First-principles data

PBEsol + Boltzmann transport with a constant mean free path predicts that tetragonal Be₂CaGe₂ (space group P4/nmm) (geometry optimized at the r²SCAN level) (remark: the same calculation in r2SCAN missed its lab check; so anisotropic that a polycrystal's value can lie far from the mean) has an apparent carrier density from the size of the mean Hall coefficient at 295 K of 1.41 ×10²² cm⁻³ and a Hall mobility at 295 K per nm of mean free path of 2.14 cm²/(V s).
r²SCAN + Boltzmann transport with a constant mean free path predicts that tetragonal GeTeZr (space group P4/nmm) (geometry optimized at the r²SCAN level) (remark: this method missed its lab check; so anisotropic that a polycrystal's value can lie far from the mean) has an apparent carrier density from the size of the mean Hall coefficient at 295 K of 0.491 ×10²² cm⁻³ and a Hall mobility at 295 K per nm of mean free path of 4.06 cm²/(V s).
HSE06 + Boltzmann transport with a constant mean free path gives Sr3Hg2 (space group P4/mbm) (r2SCAN structure) (remark: the same calculation in r2SCAN missed its lab check; a lower, magnetic state may exist; the mean Hall coefficient's sign depends on the scattering that is assumed) an apparent carrier density from the size of the mean Hall coefficient at 295 K of 3.31 ×10²² cm⁻³ and a Hall mobility at 295 K per nm of mean free path of 0.835 cm²/(V s).
HSE06 + Boltzmann transport with a constant mean free path predicts that rhombohedral mercury (space group R3̄m) (geometry optimized at the r²SCAN level) (remark: the same calculation in r2SCAN missed its lab check; the lattice has imaginary phonons at 295 K in one or more functionals) has an apparent carrier density from the size of the mean Hall coefficient at 295 K of 6.97 ×10²² cm⁻³ and a Hall mobility at 295 K per nm of mean free path of 0.762 cm²/(V s).
r²SCAN + Boltzmann transport with a constant mean free path predicts that tetragonal CdGe₂Y₂ (space group P4/mbm) (geometry optimized at the r²SCAN level) (remark: this method missed its lab check) has an apparent carrier density from the size of the mean Hall coefficient at 295 K of 1.19 ×10²² cm⁻³ and a Hall mobility at 295 K per nm of mean free path of 1.70 cm²/(V s).
r²SCAN + Boltzmann transport with a constant mean free path predicts that hexagonal La₇Ni₃ (space group P6₃mc) (geometry optimized at the r²SCAN level) (remark: this method missed its lab check; the bands' parts of the mean Hall coefficient nearly cancel, so unequal scattering could change even its sign) has an apparent carrier density from the size of the mean Hall coefficient at 295 K of 2.00 ×10²² cm⁻³ and a Hall mobility at 295 K per nm of mean free path of 0.997 cm²/(V s).
PBEsol + Boltzmann transport with a constant mean free path predicts that monoclinic Ni₇Zr₂ (space group C2/m) (r2SCAN-optimized geometry with lattice parameters a < c < b) (remark: the same calculation in r2SCAN missed its lab check) has an apparent carrier density from the size of the mean Hall coefficient at 295 K of 5.62 ×10²² cm⁻³ and a Hall mobility at 295 K per nm of mean free path of 0.846 cm²/(V s).
PBEsol + Boltzmann transport with a constant mean free path predicts that cubic IrLa₄Mg (space group F4̄3m) (geometry optimized at the r²SCAN level) (remark: the same calculation in r2SCAN missed its lab check) has an apparent carrier density from the size of the mean Hall coefficient at 295 K of 2.88 ×10²² cm⁻³ and a Hall mobility at 295 K per nm of mean free path of 0.510 cm²/(V s).
r²SCAN + Boltzmann transport with a constant mean free path predicts that cubic CPbY₃ (space group Pm3̄m) (geometry optimized at the r²SCAN level) (remark: this method missed its lab check) has an apparent carrier density from the size of the mean Hall coefficient at 295 K of 0.800 ×10²² cm⁻³ and a Hall mobility at 295 K per nm of mean free path of 3.57 cm²/(V s).
LAK + Boltzmann transport with a constant mean free path gives tetragonal AlB₂Ir₅Mg₂ (space group P4/mbm) (geometry optimized at the r²SCAN level) (remark: the same calculation in r2SCAN missed its lab check; so anisotropic that a polycrystal's value can lie far from the mean) an apparent carrier density from the size of the mean Hall coefficient at 295 K of 3.04 ×10²² cm⁻³ and a Hall mobility at 295 K per nm of mean free path of 1.33 cm²/(V s).
PBEsol + Boltzmann transport with a constant mean free path gives trigonal MoNiP₈ (space group P3̄1c) (geometry optimized at the r²SCAN level) (remark: the same calculation in r2SCAN missed its lab check; the mean Hall coefficient's sign depends on the scattering that is assumed) an apparent carrier density from the size of the mean Hall coefficient at 295 K of 0.421 ×10²² cm⁻³ and a Hall mobility at 295 K per nm of mean free path of 2.38 cm²/(V s).
r²SCAN + Boltzmann transport with a constant mean free path gives LuSi (space group Cmcm) (r2SCAN structure, axes c < a < b) (remark: this method missed its lab check; so anisotropic that a polycrystal's value can lie far from the mean) an apparent carrier density from the size of the mean Hall coefficient at 295 K of 10.4 ×10²² cm⁻³ and a Hall mobility at 295 K per nm of mean free path of 0.374 cm²/(V s).
LAK + Boltzmann transport with a constant mean free path gives Zr5AlPb3 (space group P63/mcm) (r2SCAN structure) (remark: the same calculation in r2SCAN missed its lab check; the mean Hall coefficient's sign depends on the scattering that is assumed; so anisotropic that a polycrystal's value can lie far from the mean) an apparent carrier density from the size of the mean Hall coefficient at 295 K of 5.47 ×10²² cm⁻³ and a Hall mobility at 295 K per nm of mean free path of 0.494 cm²/(V s).
r²SCAN + Boltzmann transport with a constant mean free path predicts that tetragonal NiPZr₄ (space group P4/mcc) (geometry optimized at the r²SCAN level) (remark: this method missed its lab check; the bands' parts of the mean Hall coefficient nearly cancel, so unequal scattering could change even its sign) has an apparent carrier density from the size of the mean Hall coefficient at 295 K of 5.86 ×10²² cm⁻³ and a Hall mobility at 295 K per nm of mean free path of 0.585 cm²/(V s).
PBEsol + Boltzmann transport with a constant mean free path predicts that orthorhombic Rh₅Ti₃ (space group Pbam) (r2SCAN-relaxed structure, c < a < b) (remark: the same calculation in r2SCAN missed its lab check) has an apparent carrier density from the size of the mean Hall coefficient at 295 K of 1.99 ×10²² cm⁻³ and a Hall mobility at 295 K per nm of mean free path of 1.72 cm²/(V s).
r²SCAN+SOC + Boltzmann transport with a constant mean free path predicts that antifluorite AsRh₂ (geometry optimized at the r²SCAN level) (remark: the same calculation in r2SCAN missed its lab check) has an apparent carrier density from the size of the mean Hall coefficient at 295 K of 2.25 ×10²² cm⁻³ and a Hall mobility at 295 K per nm of mean free path of 2.67 cm²/(V s).
PBEsol + Boltzmann transport with a constant mean free path predicts that orthorhombic Ge₄La₃Li₄ (space group Immm) (crystal structure from r²SCAN, cell edges a, b, c in order of increasing length) (remark: the same calculation in r2SCAN missed its lab check; so anisotropic that a polycrystal's value can lie far from the mean) has an apparent carrier density from the size of the mean Hall coefficient at 295 K of 0.790 ×10²² cm⁻³ and a Hall mobility at 295 K per nm of mean free path of 2.25 cm²/(V s).
HSE06 + Boltzmann transport with a constant mean free path predicts that cubic AuBiLi₂ (space group F4̄3m) (geometry optimized at the r²SCAN level) (remark: the same calculation in r2SCAN missed its lab check; the lattice has imaginary phonons at 295 K in one or more functionals) has an apparent carrier density from the size of the mean Hall coefficient at 295 K of 0.584 ×10²² cm⁻³ and a Hall mobility at 295 K per nm of mean free path of 2.42 cm²/(V s).
r²SCAN+SOC + Boltzmann transport with a constant mean free path predicts that monoclinic tungsten diphosphide (space group C2/m) (r²SCAN geometry, b < c < a setting) (remark: the same calculation in r2SCAN missed its lab check; so anisotropic that a polycrystal's value can lie far from the mean) has an apparent carrier density from the size of the mean Hall coefficient at 295 K of 1.38 ×10²² cm⁻³ and a Hall mobility at 295 K per nm of mean free path of 1.56 cm²/(V s).
PBEsol + Boltzmann transport with a constant mean free path gives orthorhombic GaLu₆Ni₂ (space group Immm) (crystal structure from r²SCAN, cell edges a, b, c in order of increasing length) (remark: the same calculation in r2SCAN missed its lab check) an apparent carrier density from the size of the mean Hall coefficient at 295 K of 2.06 ×10²² cm⁻³ and a Hall mobility at 295 K per nm of mean free path of 0.991 cm²/(V s).
LAK + Boltzmann transport with a constant mean free path gives InNTi₂ MAX phase (geometry optimized at the r²SCAN level) (remark: the same calculation in r2SCAN missed its lab check) an apparent carrier density from the size of the mean Hall coefficient at 295 K of 2.45 ×10²² cm⁻³ and a Hall mobility at 295 K per nm of mean free path of 1.63 cm²/(V s).
LAK + Boltzmann transport with a constant mean free path gives orthorhombic Au₂Lu₅Te₂ (space group Cmce) (r²SCAN geometry, b < c < a setting) (remark: the same calculation in r2SCAN missed its lab check; without dispersion, so weakly bound layers or chains may lie too far apart; so anisotropic that a polycrystal's value can lie far from the mean) an apparent carrier density from the size of the mean Hall coefficient at 295 K of 1.04 ×10²² cm⁻³ and a Hall mobility at 295 K per nm of mean free path of 1.64 cm²/(V s).
PBEsol + Boltzmann transport with a constant mean free path gives hexagonal GaHfNi (space group P6̄2m) (geometry optimized at the r²SCAN level) (remark: the same calculation in r2SCAN missed its lab check; may not be converged; so anisotropic that a polycrystal's value can lie far from the mean; numerically unsure, as it hardly conducts in one direction) an apparent carrier density from the size of the mean Hall coefficient at 295 K of 0.388 ×10²² cm⁻³.
LAK + Boltzmann transport with a constant mean free path gives tetragonal Ga₅Pd (space group I4/mcm) (geometry optimized at the r²SCAN level) (remark: the same calculation in r2SCAN missed its lab check; so anisotropic that a polycrystal's value can lie far from the mean) an apparent carrier density from the size of the mean Hall coefficient at 295 K of 2.58 ×10²² cm⁻³ and a Hall mobility at 295 K per nm of mean free path of 1.18 cm²/(V s).
r²SCAN + Boltzmann transport with a constant mean free path predicts that hexagonal CaZn₅ (space group P6/mmm) (geometry optimized at the r²SCAN level) (remark: this method missed its lab check) has an apparent carrier density from the size of the mean Hall coefficient at 295 K of 4.78 ×10²² cm⁻³ and a Hall mobility at 295 K per nm of mean free path of 1.09 cm²/(V s).
LAK + Boltzmann transport with a constant mean free path predicts that Mg3Co2Ga7 (space group C2/c) (r2SCAN structure, axes a < c < b) (remark: the same calculation in r2SCAN missed its lab check; so anisotropic that a polycrystal's value can lie far from the mean) has an apparent carrier density from the size of the mean Hall coefficient at 295 K of 4.09 ×10²² cm⁻³ and a Hall mobility at 295 K per nm of mean free path of 0.717 cm²/(V s).
r²SCAN+SOC + Boltzmann transport with a constant mean free path gives hexagonal Sn₃Zr₅ (space group P6₃/mcm) (geometry optimized at the r²SCAN level) (remark: the same calculation in r2SCAN missed its lab check) an apparent carrier density from the size of the mean Hall coefficient at 295 K of 2.28 ×10²² cm⁻³ and a Hall mobility at 295 K per nm of mean free path of 0.936 cm²/(V s).
r²SCAN + Boltzmann transport with a constant mean free path gives La3GaBr3 (space group Pm-3m) (r2SCAN structure) (remark: this method missed its lab check; without dispersion, so weakly bound layers or chains may lie too far apart) an apparent carrier density from the size of the mean Hall coefficient at 295 K of 0.573 ×10²² cm⁻³ and a Hall mobility at 295 K per nm of mean free path of 2.31 cm²/(V s).
r²SCAN+SOC + Boltzmann transport with a constant mean free path gives RhPb (space group P6/mmm) (r2SCAN structure) (remark: the same calculation in r2SCAN missed its lab check; so anisotropic that a polycrystal's value can lie far from the mean) an apparent carrier density from the size of the mean Hall coefficient at 295 K of 0.706 ×10²² cm⁻³.
r²SCAN + Boltzmann transport with a constant mean free path gives ZrMoGe (space group Pnma) (r2SCAN structure, axes b < a < c) (remark: this method missed its lab check; the bands' parts of the mean Hall coefficient nearly cancel, so unequal scattering could change even its sign) an apparent carrier density from the size of the mean Hall coefficient at 295 K of 6.23 ×10²² cm⁻³ and a Hall mobility at 295 K per nm of mean free path of 0.446 cm²/(V s).
r²SCAN+SOC + Boltzmann transport with a constant mean free path gives rhombohedral Sn₃Sr (space group R3̄m) (geometry optimized at the r²SCAN level) (remark: the same calculation in r2SCAN missed its lab check) an apparent carrier density from the size of the mean Hall coefficient at 295 K of 1.04 ×10²² cm⁻³ and a Hall mobility at 295 K per nm of mean free path of 2.05 cm²/(V s).
PBEsol + Boltzmann transport with a constant mean free path gives rhombohedral BaLi₂Mg₂Si₂ (space group R3̄m) (geometry optimized at the r²SCAN level) (remark: the same calculation in r2SCAN missed its lab check; it has a gap, or nearly one, in some functional, so may be no metal) an apparent carrier density from the size of the mean Hall coefficient at 295 K of 0.466 ×10²² cm⁻³ and a Hall mobility at 295 K per nm of mean free path of 1.48 cm²/(V s).